Compound	Space group	Case	Functional	Remark	Result
rhodium monosilicide	P213	0.2 at.% Rh-rich	RPBE + transition-state theory with r2SCAN vibrations	the same calculation in r2SCAN missed its lab check on diffusion in compounds; a lower path may exist	Arrhenius activation energy of the mass-transport diffusion coefficient of complete formula units (not a tracer coefficient) at 300 °C 0.59 eV; log10 of the mass-transport (not tracer) diffusion coefficient of whole formula units in cm²/s at 100 °C -17.5; log10 of the mass-transport (not tracer) diffusion coefficient of whole formula units in cm²/s at 300 °C -14.4; log10 of the mass-transport (not tracer) diffusion coefficient of whole formula units in cm²/s at 400 °C -13.6
Ni2Al3	P-3m1	at stoichiometry	RPBE + transition-state theory with r2SCAN vibrations	the same calculation in r2SCAN missed its lab check on diffusion in compounds; leaves out a mechanism that could be faster; a lower path may exist	Ea of the formula-unit net-transport diffusivity (not tracer) at 300 °C, ∥ c 3.45 eV; base-10 logarithm of the formula-unit diffusion coefficient for net, non-tracer transport parallel to c, in cm²/s, at 100 °C -46.7; base-10 logarithm of the formula-unit diffusion coefficient for net, non-tracer transport parallel to c, in cm²/s, at 300 °C -30.4; base-10 logarithm of the formula-unit diffusion coefficient for net, non-tracer transport parallel to c, in cm²/s, at 400 °C -25.9
RuSi	Pm-3m	0.2 at.% excess Ru	r2SCAN + transition-state theory with r2SCAN vibrations	this method missed its lab check on diffusion in compounds; a lower path may exist	Arrhenius activation energy of the mass-transport diffusion coefficient of complete formula units (not a tracer coefficient) at 300 °C 3.82 eV; log10 of the mass-transport (not tracer) diffusion coefficient of whole formula units in cm²/s at 100 °C -50.3; log10 of the mass-transport (not tracer) diffusion coefficient of whole formula units in cm²/s at 300 °C -32.3; log10 of the mass-transport (not tracer) diffusion coefficient of whole formula units in cm²/s at 400 °C -27.3; Arrhenius prefactor of the formula-unit diffusivity for net mass transport, non-tracer 20 cm²/s; Va of Df.u. (net-transport diffusivity of whole formula units, not tracer) 1.31 atomic volumes
Al3Zr	I4/mmm	0.2 at.% excess Zr, D023 structure	PBEsol + transition-state theory with r2SCAN vibrations	the same calculation in r2SCAN missed its lab check on diffusion in compounds; a lower path may exist	Ea of the formula-unit net-transport diffusivity (not tracer) at 300 °C, ⊥ c 2.33 eV; log10 D of whole formula units (D in cm²/s, net transport, not tracer) at 100 °C, perpendicular to the c axis -35.6; log10 D of whole formula units (D in cm²/s, net transport, not tracer) at 300 °C, perpendicular to the c axis -24.6; log10 D of whole formula units (D in cm²/s, net transport, not tracer) at 400 °C, perpendicular to the c axis -21.6
CaSi	Cmcm	0.2 at.% excess Si	RPBE + transition-state theory with r2SCAN vibrations	the same calculation in r2SCAN missed its lab check on diffusion in compounds; a lower path may exist	Ea of the formula-unit net-transport diffusivity (not tracer) at 300 °C, ∥ a 1.40 eV; log10[Df.u. (cm² s⁻¹)] for net mass transport, not tracer diffusion, at 100 °C, ∥ a -22.7; log10[Df.u. (cm² s⁻¹)] for net mass transport, not tracer diffusion, at 300 °C, ∥ a -16.0; log10[Df.u. (cm² s⁻¹)] for net mass transport, not tracer diffusion, at 400 °C, ∥ a -14.2
AuAl2	Fm-3m	0.2 at.% excess Au	r2SCAN + transition-state theory with r2SCAN vibrations	this method missed its lab check on diffusion in compounds; a lower path may exist	Arrhenius activation energy of the mass-transport diffusion coefficient of complete formula units (not a tracer coefficient) at 300 °C 2.10 eV; log10 of the mass-transport (not tracer) diffusion coefficient of whole formula units in cm²/s at 100 °C -30.4; log10 of the mass-transport (not tracer) diffusion coefficient of whole formula units in cm²/s at 300 °C -20.6; log10 of the mass-transport (not tracer) diffusion coefficient of whole formula units in cm²/s at 400 °C -17.9; Arrhenius prefactor of the formula-unit diffusivity for net mass transport, non-tracer 0.007 cm²/s; Va of Df.u. (net-transport diffusivity of whole formula units, not tracer) 0.62 atomic volumes
lutetium monosilicide	Cmcm	0.2 at.% Si-rich	PBEsol + transition-state theory with r2SCAN vibrations	the same calculation in r2SCAN missed its lab check on diffusion in compounds; a lower path may exist	Ea(Df.u., ∥ b, 300 °C) for net transport of whole formula units, non-tracer 3.44 eV; log10 Db of whole formula units (Db in cm²/s, net transport along b, not tracer) at 100 °C -48.0; log10 Db of whole formula units (Db in cm²/s, net transport along b, not tracer) at 300 °C -31.8; log10 Db of whole formula units (Db in cm²/s, net transport along b, not tracer) at 400 °C -27.3
copper dialuminide	I4/mcm	0.2 at.% Cu-rich	r2SCAN + transition-state theory with r2SCAN vibrations	this method missed its lab check on diffusion in compounds; a lower path may exist	Ea of the formula-unit net-transport diffusivity (not tracer) at 300 °C, ∥ c 1.56 eV; base-10 logarithm of the formula-unit diffusion coefficient for net, non-tracer transport parallel to c, in cm²/s, at 100 °C -23.5; base-10 logarithm of the formula-unit diffusion coefficient for net, non-tracer transport parallel to c, in cm²/s, at 300 °C -16.2; base-10 logarithm of the formula-unit diffusion coefficient for net, non-tracer transport parallel to c, in cm²/s, at 400 °C -14.1; pre-exponential term of the formula-unit diffusion coefficient for net transport in the c direction (not a tracer diffusivity) 0.004 cm²/s; c-axis activation volume for net diffusive transport of whole formula units (not tracer diffusion) 1.07 atomic volumes
pentatungsten trisilicide	I4/mcm	0.2 at.% W-rich	RPBE + transition-state theory with r2SCAN vibrations	the same calculation in r2SCAN missed its lab check on diffusion in compounds; leaves out a mechanism that could be faster; a lower path may exist	Ea of the formula-unit net-transport diffusivity (not tracer) at 300 °C, ∥ c 3.21 eV; base-10 logarithm of the formula-unit diffusion coefficient for net, non-tracer transport parallel to c, in cm²/s, at 100 °C -43.8; base-10 logarithm of the formula-unit diffusion coefficient for net, non-tracer transport parallel to c, in cm²/s, at 300 °C -28.7; base-10 logarithm of the formula-unit diffusion coefficient for net, non-tracer transport parallel to c, in cm²/s, at 400 °C -24.5
VSi2	P6222	0.2 at.% excess V	RPBE + transition-state theory with r2SCAN vibrations	the same calculation in r2SCAN missed its lab check on diffusion in compounds; leaves out a mechanism that could be faster; a lower path may exist	Ea of the formula-unit net-transport diffusivity (not tracer) at 300 °C, ⊥ c 5.31 eV; log10 D of whole formula units (D in cm²/s, net transport, not tracer) at 100 °C, perpendicular to the c axis -71.7; log10 D of whole formula units (D in cm²/s, net transport, not tracer) at 300 °C, perpendicular to the c axis -46.7; log10 D of whole formula units (D in cm²/s, net transport, not tracer) at 400 °C, perpendicular to the c axis -39.7
AuAl	P21/m	0.2 at.% excess Al, monoclinic angle β = 92°	PBEsol + transition-state theory with r2SCAN vibrations	the same calculation in r2SCAN missed its lab check on diffusion in compounds; a lower path may exist	Ea(Df.u., ∥ b, 300 °C) for net transport of whole formula units, non-tracer 1.18 eV; log10 Db of whole formula units (Db in cm²/s, net transport along b, not tracer) at 100 °C -21.4; log10 Db of whole formula units (Db in cm²/s, net transport along b, not tracer) at 300 °C -15.8; log10 Db of whole formula units (Db in cm²/s, net transport along b, not tracer) at 400 °C -14.1
Al5W	P6322	at stoichiometry	r2SCAN + transition-state theory with r2SCAN vibrations	this method missed its lab check on diffusion in compounds; a lower path may exist	Ea of the formula-unit net-transport diffusivity (not tracer) at 300 °C, ⊥ c 4.99 eV; log10 D of whole formula units (D in cm²/s, net transport, not tracer) at 100 °C, perpendicular to the c axis -65.7; log10 D of whole formula units (D in cm²/s, net transport, not tracer) at 300 °C, perpendicular to the c axis -42.1; log10 D of whole formula units (D in cm²/s, net transport, not tracer) at 400 °C, perpendicular to the c axis -35.6; D0,⟂c(formula unit), net transport, not tracer 60 cm²/s; basal-plane activation volume for net diffusive transport of whole formula units (not tracer diffusion) 0.58 atomic volumes
CaSi2	R-3m	0.2 at.% excess Si	RPBE + transition-state theory with r2SCAN vibrations	the same calculation in r2SCAN missed its lab check on diffusion in compounds; a lower path may exist	Ea of the formula-unit net-transport diffusivity (not tracer) at 300 °C, ∥ c 4.75 eV; base-10 logarithm of the formula-unit diffusion coefficient for net, non-tracer transport parallel to c, in cm²/s, at 100 °C -64.0; base-10 logarithm of the formula-unit diffusion coefficient for net, non-tracer transport parallel to c, in cm²/s, at 300 °C -41.6; base-10 logarithm of the formula-unit diffusion coefficient for net, non-tracer transport parallel to c, in cm²/s, at 400 °C -35.4
dihafnium silicide	I4/mcm	0.2 at.% Si-rich	r2SCAN + transition-state theory with r2SCAN vibrations	this method missed its lab check on diffusion in compounds; a lower path may exist	Ea of the formula-unit net-transport diffusivity (not tracer) at 300 °C, ∥ c 4.32 eV; base-10 logarithm of the formula-unit diffusion coefficient for net, non-tracer transport parallel to c, in cm²/s, at 100 °C -62.3; base-10 logarithm of the formula-unit diffusion coefficient for net, non-tracer transport parallel to c, in cm²/s, at 300 °C -42.0; base-10 logarithm of the formula-unit diffusion coefficient for net, non-tracer transport parallel to c, in cm²/s, at 400 °C -36.3; pre-exponential term of the formula-unit diffusion coefficient for net transport in the c direction (not a tracer diffusivity) 0.0001 cm²/s; c-axis activation volume for net diffusive transport of whole formula units (not tracer diffusion) 0.99 atomic volumes
zirconium monosilicide	Cmcm	0.2 at.% Zr-rich	r2SCAN + transition-state theory with r2SCAN vibrations	this method missed its lab check on diffusion in compounds; a lower path may exist	Ea of the formula-unit net-transport diffusivity (not tracer) at 300 °C, ∥ c 2.56 eV; base-10 logarithm of the formula-unit diffusion coefficient for net, non-tracer transport parallel to c, in cm²/s, at 100 °C -38.2; base-10 logarithm of the formula-unit diffusion coefficient for net, non-tracer transport parallel to c, in cm²/s, at 300 °C -26.0; base-10 logarithm of the formula-unit diffusion coefficient for net, non-tracer transport parallel to c, in cm²/s, at 400 °C -22.7; pre-exponential term of the formula-unit diffusion coefficient for net transport in the c direction (not a tracer diffusivity) 0.0003 cm²/s; c-axis activation volume for net diffusive transport of whole formula units (not tracer diffusion) 0.31 atomic volumes
iridium monosilicide	Pnma	0.2 at.% Ir-rich	RPBE + transition-state theory with r2SCAN vibrations	the same calculation in r2SCAN missed its lab check on diffusion in compounds; the perfect crystal would probably distort at 0 K; the crystal distorts easily, so it may depend on the cell; may not be converged with the cell's size; a lower path may exist	Ea(Df.u., ∥ b, 300 °C) for net transport of whole formula units, non-tracer 1.96 eV; log10 Db of whole formula units (Db in cm²/s, net transport along b, not tracer) at 100 °C -31.0; log10 Db of whole formula units (Db in cm²/s, net transport along b, not tracer) at 300 °C -21.8; log10 Db of whole formula units (Db in cm²/s, net transport along b, not tracer) at 400 °C -19.2